Computed values

Task: estimate the r2SCAN+rVV10 result for C8H9NOS (P-1).
Answer: closest H–N contact distance 1.03 Å, closest C–H contact distance 1.08 Å, closest C–O contact distance 1.33 Å, C–C nearest-neighbor distance 1.39 Å and closest C–S contact distance 1.68 Å

Q: What does r2SCAN meta-GGA give for MgTiZnIn (Pmmm)?
A: The closest Mg–Zn contact distance is 2.92 Å and the closest Ti–In contact distance is 2.92 Å.

Q: What does r2SCAN meta-GGA give for ScMgAg (I4mm)?
A: The closest Mg–Ag contact distance is 2.85 Å and the closest Sc–Ag contact distance is 2.94 Å.

Task: estimate the r2SCAN meta-GGA result for LaYMg14 (Amm2).
Answer: Mg–Mg nearest-neighbor distance 3.07 Å, closest Y–Mg contact distance 3.19 Å and closest La–Mg contact distance 3.20 Å

Task: estimate the r2SCAN meta-GGA result for LiNpTiS4 (Imma).
Answer: closest Li–S contact distance 2.42 Å, closest Ti–S contact distance 2.46 Å and closest Np–S contact distance 2.72 Å

Q: What does r2SCAN meta-GGA give for K2WO4 (C2/m)?
A: The closest W–O contact distance is 1.78 Å and the closest K–O contact distance is 2.66 Å.

Q: What does r2SCAN meta-GGA give for SrPtF6 (R-3m)?
A: The closest Pt–F contact distance is 1.94 Å and the closest Sr–F contact distance is 2.69 Å.

Q: What does r2SCAN+rVV10 give for Rb2Tl3AgBr6 (C2/m)?
A: The closest Ag–Br contact distance is 2.87 Å, the closest Tl–Br contact distance is 3.21 Å and the closest Rb–Br contact distance is 3.34 Å.

Q: What does r2SCAN meta-GGA give for SrIr2PdGa4 (R-3m)?
A: The closest Ir–Ga contact distance is 2.56 Å, the closest Pd–Ga contact distance is 2.59 Å and the closest Sr–Ga contact distance is 3.19 Å.

Task: estimate the r2SCAN+rVV10 result for C9H9N3O4 (P-1).
Answer: closest C–H contact distance 1.08 Å, closest C–N contact distance 1.15 Å, closest C–O contact distance 1.22 Å and N–N nearest-neighbor distance 1.32 Å

Task: estimate the r2SCAN meta-GGA result for Ba3Pd (Pnma).
Answer: closest Ba–Pd contact distance 3.23 Å

Q: What does r2SCAN meta-GGA give for Ga3Ge (P4/mmm)?
A: The Ga–Ga nearest-neighbor distance is 2.78 Å and the Ge–Ge nearest-neighbor distance is 2.78 Å.

Q: What does r2SCAN+rVV10 give for HgSnBi2 (I-42d)?
A: The closest Hg–Bi contact distance is 2.89 Å and the closest Sn–Bi contact distance is 2.92 Å.

Task: estimate the r2SCAN+rVV10 result for C16H18Br2N2NiO2S4 (P-1).
Answer: closest N–Ni contact distance 2.08 Å

Q: What does r2SCAN+rVV10 give for Fr6Cl5 (C2/m)?
A: The closest Fr–Cl contact distance is 3.52 Å.

Task: estimate the r2SCAN meta-GGA result for La2Au3 (Cmcm).
Answer: Au–Au nearest-neighbor distance 2.73 Å and closest La–Au contact distance 3.07 Å